Simulation summary

In3Ga4P4As3 (space group R3m) was studied in DFT-r2SCAN, where its calculated Eg equals 0.44 eV.
Within DFT (LDA), Zn2Co2Si (space group P-3m1) (keeping the Co2Al2Si lattice) is found to have a calculated Eg of 0.00 eV.
Ga2AuCuS4 (space group I-4) (keeping the CuAuAl2S4 lattice) was studied in DFT-HSE06, where its calculated Eg equals 1.69 eV.
Zn3STe2 (space group C222) was studied in r2SCAN0+SOC, where its calculated Eg equals 1.87 eV.
Au4Pd2La (space group I4/mmm) (keeping the SrPd2Au4 lattice) was studied in HSE12, where its calculated Eg equals 0.00 eV.
Within DFT-r2SCAN, TiNbIn (space group I4mm) (on the lattice of HfNbIn) is found to have a calculated Eg of 0.00 eV.
Within DFT-r2SCAN, VCsN2 (space group Fd-3m) is found to have a calculated Eg of 0.77 eV.
Within DFT-HSE06, TaAu3Te4 (space group P-43m) is found to have a calculated Eg of 1.82 eV.
AcOH (space group R-3m) was studied in DFT-HSE06, where its calculated Eg equals 4.40 eV.
Within DFT-r2SCAN, ordered Hf1.75Zr0.25Al (space group Cm) is found to have a calculated Eg of 0.00 eV.
15R-silicon carbide (uniaxially strained by +1.6% along [11-20]) was studied in DFT-HSE06, where its calculated Eg equals 2.68 eV. In experiments on unstrained SiC (15R, R3m), the band gap is 3.0 eV (indirect).
KH4WNS4 (space group I-4) was studied in GW (G₀W₀@r2SCAN), where its calculated Eg equals 3.91 eV.
Cr4N (space group Cmmm) was studied in DFT-r2SCAN, where its calculated Eg equals 0.00 eV.
Pt9NiMn2 (space group P-3m1) (+1.6% (0001) biaxial strain) was studied in DFT-PBEsol, where its calculated Eg equals 0.00 eV.
ordered Ge0.25Si0.75 (space group Cmcm) was studied in r2SCAN0, where its calculated Eg equals 1.82 eV.
Within DFT-HSE06, GaInBSb3 (space group Cm) (remark: doubtful) is found to have a calculated Eg of 0.33 eV.
Lu2Ac2Te5S (space group Cm) (-2.4% (010) biaxial strain) was studied in DFT-PBEsol, where its calculated Eg equals 0.00 eV.
ordered CaBr3.5Cl0.5 (space group P1) was studied in DFT-HSE06, where its calculated Eg equals 2.91 eV.
Within DFT-r2SCAN, Zn2PCl2 (space group C2/m) is found to have a calculated Eg of 2.67 eV.
Within r2SCANh, CuNa2RbO2 (space group I4mm) is found to have a calculated Eg of 2.95 eV.
Within r2SCAN+SOC, ordered Pt3Si0.5Ge1.5 (space group C2/m) (uniaxially strained by +1.6% along [100]) is found to have a calculated Eg of 0.00 eV.
Within r2SCAN50, CGe2Si5 (space group I-42m) is found to have a calculated Eg of 2.78 eV.
Within DFT-HSE06, ReNa3O4 (space group I-42m) is found to have a calculated Eg of 2.99 eV.
ordered Si0.5Ge0.5 (space group Fmmm) (-1% (001) biaxial strain) was studied in r2SCANh, where its calculated Eg equals 0.45 eV. In the lab, Si0.5Ge0.5 (alloy, amorphous) shows an optical gap of 1.45 eV (film, hydrogenated a-Si,Ge:H, about 50 at.% Ge, glow discharge, Tauc plot).
Within PBEsol+SOC, Heusler ZrPd2Al (space group Fm-3m) (+3% biaxial strain in the (001) plane, other dimensions held) is found to have a calculated Eg of 0.00 eV. Experiment gives unstrained ZrPd2Al (Heusler, Fm-3m) a band gap of 0 eV (a metal, no gap).
Within HSEsol, Pt3Au6ZnHg2 (space group Cmm2) (-2% biaxial strain in the (100) plane) is found to have a calculated Eg of 0.00 eV.
Within DFT (LDA), ScMgSi2 (space group P4/mmm) is found to have a calculated Eg of 0.00 eV.
Within DFT-PBEsol, VNbN2 (space group Pmc2_1) is found to have a calculated Eg of 0.00 eV.
MgVBr4 (space group P2/m) was studied in r2SCAN+D3(BJ), where its calculated Eg equals 2.24 eV.
Zn3BeTe4 (space group P-43m) was studied in PBEsol+U+D3(BJ)-ATM, where its calculated Eg equals 1.95 eV.
Within DFT (LDA), AlNiAgMg (space group F-43m) is found to have a calculated Eg of 0.00 eV.
Within DFT-HSE06, Al2Ga2Sr2TeS7 (space group Cm) (uniaxially strained by -2.4% along [100]) is found to have a calculated Eg of 3.74 eV.